At the r2SCAN meta-GGA level, rhombohedral ordered In0.2Ga0.2Al0.6Sb (R3m, #160) (+3% biaxial strain in the (0001) plane) shows a strain energy per atom of 18.65 meV per atom and an average in-plane stress (tensile positive) of 3.112 GPa.
At the r2SCAN meta-GGA level, tetragonal ordered SrRhGe0.5Si0.5 (P4mm, #99) (-3% biaxial strain in the (001) plane) (remark: doubtful) shows a strain energy per atom of 20.86 meV per atom.
At the rigid-ion Morse (force field) level, rhombohedral SnCr2NiO6 (R3, #146) (+1.5% biaxial strain in the (11-20) plane, other dimensions held) shows a strain energy per atom of 6.600 meV per atom and an average in-plane stress (tensile positive) of 6.486 GPa.
According to AM05, cubic TiS2 (+3.38% shear strain between [001] and [110]) has a strain energy per atom of 2.625 meV per atom and a shearing stress (τ) of 1.319 GPa.
At the PBEsol+D3(BJ) level, monoclinic ordered Mg0.5Hg0.25Zn0.25S (Cm, #8) (+3% biaxial strain in the (010) plane) shows a strain energy per atom of 11.57 meV per atom and an average in-plane stress (tensile positive) of 2.897 GPa.
At the SevenNet-l3i5 (machine-learned potential) level, monoclinic Au5Mo (P2/m, #10) (+1.6% biaxial strain in the (001) plane, other dimensions held) shows a strain energy per atom of 8.044 meV per atom and an average in-plane stress (tensile positive) of 4.324 GPa.
According to MACE-MPA-0+D3(BJ) (machine-learned potential), rock-salt YN (Fm-3m, #225) (-1.5% biaxial strain in the (111) plane, other dimensions held) has a strain energy per atom of 8.708 meV per atom and an average in-plane stress (tensile positive) of -6.652 GPa.
At the SevenNet-0 (machine-learned potential) level, Ruddlesden–Popper Hf2Ba3S7 (I4/mmm, #139) (+2.4% shear strain between [110] and [001]) shows a strain energy per atom of 0.924 meV per atom and a shearing stress (τ) of 0.457 GPa.
According to LAK, tetragonal TaP (I4_1md, #109) (+1.6% uniaxial strain along [110]) has a strain energy per atom of 5.079 meV per atom and a longitudinal stress in uniaxial tension (+) or compression (−) of 6.114 GPa.
According to PET-MAD-S 1.6+D3(BJ) (machine-learned potential), rhombohedral Li5HF4 (R-3m, #166) (+1.5% biaxial strain in the (0001) plane) has a strain energy per atom of 1.783 meV per atom and an average in-plane stress (tensile positive) of 2.376 GPa.
According to DFT (PBEsol), orthorhombic AlIn2Cd3 (Cmmm, #65) (-3.6% biaxial strain in the (001) plane) (remark: doubtful) has a strain energy per atom of 16.97 meV per atom.
At the MACE-MPA-0 (machine-learned potential) level, tetragonal ordered Sc0.5Ga0.25Al0.25N (I-4, #82) (+3% uniaxial strain along [110], other dimensions held) shows a strain energy per atom of 6.832 meV per atom and a longitudinal stress in uniaxial tension (+) or compression (−) of 5.476 GPa.